Computed values

compound  symmetry  method  remark  formation energy per atom [eV atom⁻¹]
MnNiS$_{4}$  C2/m, monoclinic  LDA  doubtful: it includes the strain energy of another functional's geometry  -0.47